At the DFT-r2SCAN level, the (100) facet of V₄N₅ (space group I4/m) shows a surface energy of 1.18 J m-2.

At the DFT-r2SCAN level, LiZr₂TaN₄ (space group P4/mmm) shows a compression modulus of 267 GPa.

At the the study of adsorption in HSE06 (starting from r²SCAN's structures) level, the (0001) facet of KHf₃TaC₃S₂ (space group R3m) (remark: on one of two sides that nearly tie) shows a HSE06-calculated oxygen adsorption energy ΔE_O of 2.05 eV.

At the r²SCAN+rVV10 level, Co₃O₂(CO₃) (space group Amm2) shows a net magnetization of 0.00 μ_B/atom.